{"formula": "Hf3Ge2", "sg": "P4/mbm", "case": "Sn substituting for Hf (4-fold site), 1 in 18", "xc": "r²SCAN", "electronic density of states near the Fermi level (within about 0.4 eV) [states/eV per atom]": 0.484}
{"formula": "Y6ZnTe2", "sg": "P-62m", "case": "Se substituting for Te, 1 in 6", "xc": "r²SCAN", "substitutional energy [eV]": -0.14}
{"formula": "(100) orthorhombic PdF4 surface", "sg": "Fdd2", "case": "6.9 Å film", "xc": "LDA", "remark": "doubtful: it includes the strain energy of another functional's geometry", "surface energy per unit area [J m⁻²]": 1.13}
{"formula": "trigonal ZrTa7C4", "sg": "P3m1", "xc": "PBEsol", "formation energy from the elements [eV per atom]": -0.64}
{"formula": "monoclinic Bi3SbGa2Te9", "sg": "Cm", "xc": "rVV10", "formation energy from the elements [eV per atom]": -0.16}
{"formula": "cubic U3Au3Sn4", "sg": "I-43d", "xc": "HSE12s", "remark": "not the ground state", "electronic density of states near the Fermi level (within about 0.4 eV) [states/eV per atom]": 0.404, "spin polarization near the Fermi level [%]": -26.88, "maximum local spin moment [μB]": 2.047}
{"formula": "SrBiSe2F", "sg": "P4/nmm", "case": "sheet, 2 layers", "xc": "HISS", "theoretical direct band gap [eV]": 0.908, "reciprocal of the direction-averaged inverse hole effective mass [m_0]": 0.088}
{"formula": "rhombohedral Zr2TaSe6", "sg": "R-3", "case": "2D form, 2 layers", "xc": "HSE06+D3(BJ)", "workfunction [eV]": 5.02}
{"formula": "Pt5Sn", "sg": "Cmmm", "case": "(100) surface, 10.0 Å film", "xc": "r²SCAN", "surface energy per unit area [J m⁻²]": 1.62}
{"formula": "tetragonal Nb5Ga2Sb", "sg": "I4/mcm", "case": "neutral C at an interstitial site, 32-atom cell, from the pure elements", "xc": "MS0", "remark": "doubtful: it includes the strain energy of another functional's geometry", "formation energy E_f [eV]": 0.64}
{"formula": "orthorhombic HPN2", "sg": "P2_12_12_1", "case": "neutral vacant N site (2-fold site), 32-atom cell, from the pure elements", "xc": "PBEsol", "formation energy E_f [eV]": 3.18}
{"formula": "FePtNi2", "sg": "P4/mmm", "case": "neutral Fe-on-Ni antisite, 32-atom cell", "xc": "r2SCAN+rVV10", "electronic density of states near the Fermi level (within about 0.4 eV) [states/eV per atom]": 0.602, "spin polarization near the Fermi level [%]": -59.89, "net spin magnetisation per cell [μB]": 44.39, "maximum local spin moment [μB]": 3.365}
{"formula": "tetragonal MgCd2HgSe4", "sg": "I-42m", "xc": "evGW0@r2SCAN", "theoretical VBM–CBM gap [eV]": 1.69}
{"formula": "monoclinic CuAg3Zn2Si2S8", "sg": "C2", "xc": "PBEsol", "theoretical VBM–CBM gap [eV]": 1.50}
{"formula": "monoclinic CaGa4O7", "sg": "C2/c", "case": "W substituting for Ca, 1 in 4", "xc": "r²SCAN", "lattice parameter along the a axis [angstrom]": 12.84, "unit-cell parameter b [angstrom]": 9.178, "length of lattice vector c [angstrom]": 5.596, "doped-site bond distance d_avg, averaged over the 5 nearest neighbours [angstrom]": 2.138, "ΔV_atom/V_atom [%]": -1.368}
{"formula": "Ga6Se5S", "sg": "Cm", "case": "sheet, 2 layers", "xc": "HISS", "remark": "doubtful", "VBM depth below vacuum [eV]": 6.37}
{"formula": "tetragonal AgSn2", "sg": "I4/mmm", "case": "neutral C at an interstitial site, 27-atom cell", "xc": "BEEF-vdW", "electronic density of states near the Fermi level (within about 0.4 eV) [states/eV per atom]": 0.403}
{"formula": "β-CuI", "sg": "P-3m1", "case": "2D form, 1 layer", "xc": "HISS+SOC", "VBM depth below vacuum [eV]": 5.67, "observed": "CuI (F-43m): ionisation energy = 6 eV (photoemission threshold)"}
{"formula": "tetragonal ZrAgAl", "sg": "I4mm", "xc": "PBEsol", "elastic tensor component C13 [GPa]": 93.02, "elastic tensor component C33 [GPa]": 163.4, "elastic tensor component C44 [GPa]": 81.75, "Poisson's ratio νH in the Hill approximation": 0.294, "longitudinal sound velocity vl (polycrystalline) [km s⁻¹]": 5.186, "transverse sound velocity vt of the polycrystalline aggregate [km s⁻¹]": 2.801}
{"formula": "trigonal Cs2LaLuS4", "sg": "P-3m1", "case": "neutral O at an interstitial site, 32-atom cell", "xc": "HSE06", "theoretical max. energy gap near EF [eV]": 3.154, "theoretical ε(lowest unoccupied) − ε(highest occupied) [eV]": 3.154}
{"formula": "(10-10) hexagonal Cr2N surface", "case": "4.1 Å film", "xc": "LDA", "remark": "doubtful: it includes the strain energy of another functional's geometry", "surface energy per unit area [J m⁻²]": 3.22}
{"formula": "triclinic Na2Ba2UO2S4", "sg": "P-1", "case": "neutral vacant Ba site, 44-atom cell, from the pure elements", "xc": "r²SCAN", "formation energy E_f [eV]": 6.75}
{"formula": "Pt5AlSn", "sg": "P4/mmm", "case": "neutral Al-on-Sn antisite, 28-atom cell, from the pure elements", "xc": "LDA", "remark": "doubtful: it includes the strain energy of another functional's geometry", "formation energy E_f [eV]": -0.86}
{"formula": "tetragonal Sn3PbF12", "sg": "P4/mmm", "xc": "PBEsol", "remark": "doubtful: the cell's symmetry or starting geometry may have kept it from a lower structure", "reciprocal of the direction-averaged inverse hole effective mass [m_0]": 0.509}